DFT results

Task: estimate the DFT-PBEsol result for Pd substituting for W in W in Im-3m (1 in 32) (remark: doubtful).
Answer: substitution energy 1.28 eV

Task: estimate the DFT-r2SCAN result for Pb_As in Pd3As in P1 (on 1 of 8 sublattice sites).
Answer: substitution energy 0.96 eV

Q: What does DFT-PBEsol give for Se_Sb (site 6 of 6) in InAl5Sb6 in Pm (on 1 of 12 sublattice sites)?
A: The substitution energy is -0.03 eV.

Q: What does DFT-PBEsol give for Cd_Al in B2 PdAl in Pm-3m (on 1 of 16 sublattice sites)?
A: The substitution energy is 0.93 eV.

Task: estimate the MACE-MPA-0 (machine-learned potential) result for Li_Cu in L12 AuCu3 in Pm-3m (on 1 of 24 sublattice sites).
Answer: substitution energy -0.66 eV

Task: estimate the DFT (LDA) result for Ga_Hg in Cu2HgSiSTe3 in Cm (on 1 of 4 sublattice sites).
Answer: substitution energy 0.09 eV

Task: estimate the rVV10 result for Sb_Se (site 8 of 10) in Ta2Nb2MoSe10 in Cm (on 1 of 30 sublattice sites).
Answer: substitution energy 1.84 eV

Q: What does r2SCAN+rVV10 give for Zn_Ga in cubic Mo4GaSe8 (on 1 of 4 sublattice sites)?
A: The substitution energy is 0.28 eV.

Q: What does DFT-HSE06 give for Cd substituting for Al in Ti5ZnAl2 in C2/m (1 in 8)?
A: The substitution energy is 1.21 eV.

Task: estimate the MACE-MPA-0 (machine-learned potential) result for Bi substituting for Si (next to 1 Ge, 4 Si and 5 W) in W3GeSi5 in Fmm2 (1 in 15).
Answer: substitution energy 4.40 eV

Q: What does DFT-PBEsol give for Cl substituting for O in KTaO3 in Pm-3m (1 in 24) (remark: doubtful)?
A: The substitution energy is 3.96 eV.

Task: estimate the r2SCAN+SOC result for Ag_Pd (next to 8 Pd and 4 Te) in Pd5Au2Te in C2/m (on 1 of 20 sublattice sites) (remark: doubtful: it includes the strain energy of another functional's geometry).
Answer: substitution energy 0.15 eV